Relaxed structures from a DFT study of P on Si's site next to a vacancy of Si in SiO2 (P3221)

They can include metastable forms and reference structures, such as a clean host or a free molecule. Learned potentials proposed many of the starting structures, and made any amorphous part.

A periodic cell (O96PSi46, charge -2, net moment 1 μB), relaxed in HSE06:
143
Lattice="-12.2981 4.2602 0 -2.4596 -12.7805 0 7.3788 4.2602 10.8321" pbc="T T T"
Si -8.535 2.234 0.043
Si -11.028 -2.018 0.14
O -2.335 -6.037 0.475
O -4.614 -1.945 0.501
O -4.59 -10.194 0.613
O -12.011 -5.948 0.587
O -9.475 -1.833 0.565
O -11.977 2.442 0.628
O -7.076 2.542 0.647
O -7.143 -6.034 0.69
O -9.593 -6.901 1.028
O -2.146 -10.986 1.135
O -4.666 -6.823 1.053
O -7.036 -2.607 1.121
O -2.15 -2.473 1.174
O -4.584 1.93 1.208
O -9.523 1.833 1.252
O -11.864 -2.278 1.475
Si -11.005 -6.551 1.703
Si -3.622 -2.197 1.747
Si -3.57 -10.615 1.784
Si -6.073 -6.493 1.797
Si -8.479 -2.287 1.753
Si -6.058 2.101 1.815
Si -11.004 2.046 1.855
O -11.64 -7.873 2.345
O -6.525 0.694 2.43
O -6.565 -7.835 2.538
O -8.967 -3.637 2.481
O -4.093 -3.474 2.589
O 0.827 -3.539 2.607
O -1.668 0.869 2.55
O -3.617 -0.892 2.702
O -3.38 -9.384 2.796
O -8.405 -1.086 2.823
O -1.335 -7.702 2.934
O -10.788 -5.499 2.882
O -5.875 -5.346 2.903
O 1.265 -1.024 2.944
Si -0.051 -6.728 3.007
O -6.045 3.237 2.964
Si -10.021 -4.248 3.546
Si -7.512 0.047 3.531
Si -2.753 0.186 3.524
Si -10.045 4.328 3.576
Si -7.581 -8.42 3.652
Si -2.529 -8.399 3.742
Si -5.024 -4.208 3.668
O -0.417 -5.372 3.775
O -11.152 -3.165 3.839
Si 0.104 -3.861 4.043
O -3.735 1.311 4.137
O -8.517 -7.247 4.231
O -1.227 -2.91 4.195
O -8.43 1.201 4.157
O -3.571 -7.318 4.314
O -6.057 -3.163 4.325
O 1.348 1.191 4.286
O -9.027 3.694 4.644
O -6.617 -0.617 4.689
O -9.206 -4.795 4.831
O -4.106 -4.835 4.832
O -1.998 -0.475 4.771
O -4.274 3.731 4.876
O -1.89 -9.21 4.976
O 1.014 -3.544 5.294
Si -8.542 2.312 5.327
Si -8.655 -6.182 5.446
Si -6.289 -2.007 5.432
Si -1.377 -1.829 5.391
Si -3.75 2.301 5.413
Si -3.584 -6.215 5.499
Si 1.162 2.194 5.537
O -2.28 2.473 6.039
O -7.081 2.559 5.979
O -2.129 -6.063 6.135
O -7.197 -6.003 6.116
O 2.279 -6.031 6.125
O 0.001 -1.476 6.113
O -4.928 -1.748 6.249
O 2.586 2.433 6.228
O -7.469 -2.437 6.408
O -2.405 -2.405 6.498
O 2.781 -2.366 6.503
O -4.686 -6.693 6.591
O 0.119 1.614 6.625
O -4.712 1.709 6.566
O -7.204 6.028 6.561
Si 1.151 -2.507 6.742
O 0.398 -7.063 6.809
Si -6.147 -6.519 7.235
Si -8.907 -2.242 7.161
Si -6.172 2.013 7.189
Si -1.323 1.971 7.246
Si -1.042 -6.61 7.257
Si -3.793 -2.25 7.268
Si 3.67 1.934 7.307
O 0.712 -3.718 7.737
O -6.789 0.672 7.829
O -1.801 -7.922 7.885
O 3.133 -7.924 7.898
O -4.194 -3.689 7.869
O 3.231 0.507 7.901
O -1.964 0.675 7.943
O -4.156 4.864 7.889
O 1.299 -1.345 8.137
O -1.116 -5.47 8.434
O -6.088 -5.421 8.416
O 3.686 -5.424 8.367
O -6.034 3.116 8.351
O -1.216 3.121 8.366
O -3.691 -1.191 8.486
O 3.792 3.012 8.498
Si -0.135 -4.302 8.933
Si 2.145 -0.243 8.854
Si -5.108 -4.311 9.038
Si -7.666 -0.04 8.982
Si -5.084 4.21 9.047
Si -0.209 4.195 9.033
Si 2.249 -8.568 9.063
Si -2.774 -0.036 9.137
O -1.04 -3.142 9.61
O 1.277 0.93 9.588
O -6.005 -3.151 9.689
O 3.665 -3.202 9.708
O -6.011 5.351 9.693
O 1.348 -7.468 9.818
O -1.105 5.285 9.819
O -3.724 1.001 9.928
O 0.839 -4.874 10.101
O 3.019 -0.854 10.123
O -6.661 -0.648 10.088
O 0.757 3.459 10.098
O -4.154 -4.949 10.162
O -1.722 -0.668 10.186
O -4.151 3.557 10.187
O 5.727 3.604 10.173
Si 1.294 2.077 10.717
Si 1.327 -6.215 10.822
Si -1.167 -2.061 10.774
P 3.721 -2.065 10.783
Si -6.088 -1.977 10.783
Si 6.234 2.23 10.831

A periodic cell (O96PSi46, charge -2, net moment 1 μB), relaxed in HSE06:
143
Lattice="-12.2981 4.2602 0 -2.4596 -12.7805 0 7.3788 4.2602 10.8321" pbc="T T T"
Si -8.355 -6.28 0.006
Si -3.54 -6.312 0.022
Si -6.017 -1.996 0.003
Si -10.93 -1.917 0.02
O -11.984 2.414 0.455
O -4.508 -10.396 0.593
O -6.868 -6.153 0.621
O -2.071 -6.089 0.623
O -4.545 -1.775 0.624
O -7.029 2.449 0.554
O -9.485 -1.615 0.675
O -9.514 1.766 1.05
O -4.558 1.78 1.131
O -4.469 -6.821 1.237
O -9.357 -6.643 1.221
O -2.114 -2.452 1.216
O -11.893 -2.414 1.22
O -7.014 -2.319 1.219
Si -10.857 -5.977 1.317
O -2.15 -11.308 1.535
O -11.896 -7.177 1.663
Si -6.028 2.023 1.747
Si -10.944 2.173 1.669
Si -1.059 -6.457 1.832
Si -3.589 -2.248 1.832
Si -8.479 -2.083 1.841
Si -3.613 -10.776 1.884
Si -5.941 -6.575 1.856
O -6.531 0.667 2.442
Si 1.531 0.886 2.438
O -4.113 -3.625 2.484
O -8.907 -3.478 2.503
O -10.858 3.536 2.494
O -6.43 -7.931 2.567
O -1.545 -7.764 2.63
O 0.859 -3.323 2.569
O -1.893 0.78 2.624
O -10.92 -5.098 2.698
O -3.534 -9.493 2.863
O -1.001 -5.202 2.851
O -5.956 3.179 2.856
O -5.951 -5.39 2.957
O -3.592 -1.148 3.002
O -8.474 -0.958 2.991
Si -9.958 -4.139 3.53
Si -7.494 -8.54 3.624
Si -2.611 -8.43 3.644
Si -5.084 -4.216 3.633
Si -0.105 -4.092 3.598
Si -7.519 0.177 3.633
Si -2.749 0.015 3.729
O 1.29 1.43 3.933
O -8.425 -7.372 4.196
O -3.57 -7.263 4.215
O -6.041 -3.066 4.239
O -10.833 -2.99 4.242
O -8.384 1.369 4.216
O -1.117 -3.053 4.284
O -3.771 1.041 4.412
O -9.131 -4.904 4.686
O 0.806 -4.778 4.74
O -4.21 -4.821 4.846
O -1.766 -0.601 4.845
O -6.605 -0.535 4.769
O -4.232 3.56 4.849
O -1.86 -9.098 4.902
O -9.049 3.908 4.989
Si -8.622 -6.277 5.346
Si 1.155 2.205 5.33
Si -3.694 -6.229 5.439
Si 1.309 -6.152 5.401
Si -6.099 -1.923 5.39
Si -8.59 2.508 5.411
Si -1.207 -1.971 5.482
Si -3.735 2.189 5.547
O -4.641 -1.73 6.03
O -7.196 -6.016 6.067
O -2.274 -5.979 6.149
O 0.232 -1.731 6.13
O -2.265 2.396 6.141
O 2.57 2.437 6.063
O -9.591 -1.641 6.163
O -7.125 2.468 6.181
O 0.14 1.528 6.396
O -4.744 -6.831 6.509
O 0.236 -6.698 6.468
O 2.726 -2.547 6.493
O -7.186 6.001 6.471
O -2.223 -2.549 6.586
O -7.115 -2.389 6.559
O -4.706 1.716 6.733
Si 3.666 1.965 7.133
Si -6.188 -6.595 7.18
Si -1.176 -6.51 7.207
Si 1.327 -2.259 7.191
Si -3.668 -2.237 7.224
Si -8.537 -2.163 7.261
Si -1.238 1.772 7.256
Si -6.172 1.959 7.326
O -1.64 -7.922 7.806
O -4.238 -3.642 7.795
O 0.788 -3.645 7.841
O -4.285 4.819 7.828
O -9.023 -3.559 7.885
O -6.688 0.544 7.969
O -1.81 0.499 7.993
O 3.26 0.663 7.977
O 3.823 3.181 8.209
O -0.956 2.992 8.312
O -6.03 -5.514 8.363
O -1.023 -5.446 8.407
O -3.606 -1.165 8.379
O 1.444 -1.186 8.398
O 3.838 -5.311 8.458
O -6.069 3.01 8.546
Si -0.088 4.169 8.945
Si 2.295 -8.534 8.953
Si -5.088 -4.349 8.953
Si -0.076 -4.296 9.028
Si 2.336 -0.045 9.078
Si -5.139 4.211 9.064
P -7.501 -0.035 9.171
Si -2.758 -0.184 9.384
O 1.367 -7.419 9.645
O -6.229 -3.351 9.599
O 3.826 -3.136 9.618
O -1.034 5.295 9.616
O -3.425 1.293 9.672
O -6.134 5.326 9.663
O -1.013 -3.224 9.756
O 1.388 1.048 9.785
O -4.06 -4.956 10.031
O 0.93 -4.913 10.136
O -1.328 -0.656 10.082
O 0.906 3.61 10.091
O 5.648 3.57 10.11
O 3.285 -0.684 10.227
O -4.141 3.72 10.23
O -6.715 -0.555 10.272
Si -1.1 6.462 10.731
Si 1.393 -6.3 10.805
O -3.668 -0.893 10.81
Si 6.187 2.219 10.784

A periodic cell (O96PSi46, charge -3), relaxed in HSE06:
143
Lattice="-12.2981 4.2602 0 -2.4596 -12.7805 0 7.3788 4.2602 10.8321" pbc="T T T"
Si -8.524 2.219 0.082
Si -11.013 -2.03 0.165
O -2.313 -6.128 0.455
O -4.626 -1.905 0.52
O -4.597 -10.179 0.629
O -12.033 -5.899 0.635
O -9.465 -1.853 0.6
O -11.973 2.464 0.642
O -7.16 -6.041 0.686
O -7.056 2.456 0.692
O -4.673 -6.839 1.002
O -2.154 -11 1.122
O -9.62 -6.871 1.066
O -7.03 -2.637 1.127
O -2.156 -2.381 1.136
O -4.565 1.844 1.168
O -9.524 1.929 1.309
O -11.851 -2.305 1.496
Si -3.567 -10.616 1.783
Si -11.021 -6.49 1.756
Si -6.061 -6.488 1.769
Si -8.454 -2.282 1.79
Si -3.619 -2.158 1.751
Si -6.011 2.033 1.843
Si -11.017 2.089 1.886
O -11.652 -7.81 2.414
O -6.523 -7.829 2.529
O -8.941 -3.617 2.538
O 0.846 -3.504 2.643
O -4.078 -3.447 2.586
O -6.439 0.664 2.551
O -1.653 0.868 2.562
O -3.599 -0.881 2.739
O -3.358 -9.389 2.795
O -8.334 -1.049 2.797
O -10.785 -5.424 2.913
O -5.85 -5.327 2.852
O -5.97 3.219 2.944
O -1.31 -7.719 2.958
Si -0.037 -6.729 3.035
O 1.225 -0.971 2.962
Si -7.535 -8.424 3.638
Si -9.996 -4.189 3.619
Si -7.454 -0.008 3.637
Si -2.72 0.184 3.557
Si -10.06 4.343 3.62
Si -5.026 -4.191 3.653
Si -2.52 -8.4 3.75
O -0.434 -5.355 3.752
O -11.142 -3.12 3.894
Si 0.125 -3.87 4.074
O -8.483 -7.26 4.212
O -1.194 -2.901 4.239
O -8.37 1.176 4.212
O -3.693 1.318 4.165
O -3.567 -7.309 4.286
O -6.076 -3.181 4.333
O 1.334 1.19 4.353
O -9.047 3.656 4.661
O -4.118 -4.838 4.81
O -6.531 -0.651 4.785
O -1.948 -0.471 4.8
O -9.204 -4.833 4.864
O -4.225 3.746 4.87
O -1.917 -9.21 5
O 1.038 -3.603 5.336
Si -8.651 -6.22 5.445
Si -1.284 -1.804 5.426
Si -8.524 2.292 5.36
Si -3.716 2.321 5.428
Si -3.598 -6.215 5.482
Si -6.129 -2.044 5.501
O -9.005 -1.904 5.548
Si 1.162 2.219 5.584
O -4.599 -1.785 6.004
O -7.07 2.597 6.011
O 0.139 -1.439 6.053
O -2.248 2.487 6.06
O -7.213 -6.033 6.15
O -2.179 -6.032 6.153
O 2.597 2.461 6.24
O -4.711 -6.729 6.545
O 2.813 -2.4 6.545
O -7.212 5.946 6.523
O -2.192 -2.37 6.643
O -4.687 1.753 6.58
O 0.14 1.652 6.701
O 0.302 -7.032 6.828
O -6.88 -2.513 6.841
Si 1.183 -2.533 6.764
Si -8.542 -2.27 6.967
Si -6.135 -6.528 7.245
Si -3.676 -2.249 7.232
Si -6.149 2.04 7.207
Si -1.102 -6.639 7.279
Si 3.693 1.945 7.297
Si -1.327 1.966 7.286
O -4.133 -3.67 7.844
O 0.658 -3.708 7.76
O -9.077 -3.619 7.759
O -6.733 0.69 7.838
O -1.986 -7.897 7.902
O 3.221 0.535 7.91
O -1.966 0.641 7.926
O -4.123 4.862 7.931
O 3.687 -5.394 8.201
O 1.317 -1.36 8.162
O -6.018 -5.421 8.409
O 3.896 3.043 8.45
O -6.016 3.133 8.377
O -1.198 -5.486 8.477
O -3.724 -1.177 8.455
O -1.288 3.068 8.454
Si 2.356 -8.498 8.941
Si -0.187 -4.338 8.94
Si 2.167 -0.251 8.863
Si -7.668 -0.076 8.91
Si -5.026 -4.313 9.018
Si -2.79 -0.047 9.127
Si -5.063 4.216 9.082
Si -0.283 4.172 9.082
O 1.301 0.902 9.626
O -5.912 -3.196 9.745
O -1.077 -3.177 9.651
O 3.663 -3.244 9.667
O -5.992 5.362 9.712
O 1.448 -7.446 9.755
O -3.714 1.008 9.926
O -1.179 5.205 9.939
O -6.692 -0.712 10.034
O -4.056 -4.98 10.118
O 0.811 -4.893 10.104
O 3.09 -0.87 10.093
O 0.749 3.438 10.089
O 5.828 3.653 10.071
O -1.744 -0.691 10.174
O -4.146 3.554 10.23
P 3.741 -2.115 10.744
Si 1.293 2.072 10.732
Si 1.342 -6.234 10.794
Si -1.194 -2.075 10.79
Si -6.078 -1.99 10.783
Si 6.252 2.29 10.799
